First-principles data

1. β-Si3N4(0001) surface with 6.0 OH groups and 6.0 NH groups per nm², etch step (*N)2(*NH)SiF + HF(g) + HF(g) → (*N)(*NH)SiF2 + *NH + HF(g) (HF breaking the Si-N back bond (to *N), with a second HF as the proton's relay), periodic slab with a lateral area of 1.50 nm²: HSE06-D3(BJ)//r²SCAN+rVV10 (remark: not checked against measurements; the surface is metastable, as it has a lower form) E_coads (both molecules before reaction, negative when bound) -0.85 eV, reaction energy from separated reactants to separated products 0.07 eV, ΔE_r for the most favorable site identified (isolated reactants → isolated products) -0.10 eV, adsorbed product complex energy with respect to the isolated reactants -0.16 eV